* Ba5CAs2 (C2): r²SCAN maximum magnetic moment on an individual atom 0.05 Bohr magnetons, μ$_{0M}$ 0.00 T, magnitude of the spin polarization at the Fermi level 0.00 %
* La$_3$ScGe$_3$ (Pnma): r²SCAN (remark: the magnetic order is undecided) maximum magnetic moment on an individual atom 0.17 Bohr magnetons, μ$_{0M}$ 0.00 T, magnitude of the spin polarization at the Fermi level 0.00 %, energy gain of the FM state over the most stable alternative spin configuration -1 meV per magnetic atom
* Cr$_5$Sn (P$\bar{3}$m1): GGA-PBEsol maximum magnetic moment on an individual atom 1.32 Bohr magnetons, μ$_{0M}$ 0.29 T, magnitude of the spin polarization at the Fermi level 61 %
* Sr$_2$AlGeRu$_2$O$_{10}$ (Pc): r2SCAN+U maximum magnetic moment on an individual atom 1.47 Bohr magnetons, μ$_{0M}$ 0.06 T, energy gain of the FM state over the most stable alternative spin configuration -96 meV per magnetic atom
* FeCoAl2 (P4/mmm): GGA-PBEsol maximum magnetic moment on an individual atom 0.56 Bohr magnetons, μ$_{0M}$ 0.13 T, magnitude of the spin polarization at the Fermi level 64 %, energy gain of the FM state over the most stable alternative spin configuration 7 meV per magnetic atom
* Ti$_{11}$V$_{13}$O$_{54}$ (P$\bar{1}$): r2SCAN+U (remark: the magnetic order is undecided) maximum magnetic moment on an individual atom 0.76 Bohr magnetons, μ$_{0M}$ 0.01 T, energy gain of the FM state over the most stable alternative spin configuration 0.0 meV per magnetic atom
* Mg2Zn2NiO5 (R-3m): HSE maximum magnetic moment on an individual atom 1.70 Bohr magnetons, μ$_{0M}$ 0.00 T
* Li16CuTi5Nb2Si8O39(O2) (P1): r²SCAN maximum magnetic moment on an individual atom 0.61 Bohr magnetons, μ$_{0M}$ 0.00 T, energy gain of the FM state over the most stable alternative spin configuration -37 meV per magnetic atom